Computed values

With GGA-PBEsol, we obtain for KS (P-62m, No. 189) a calculated min. direct gap of 1.810 eV.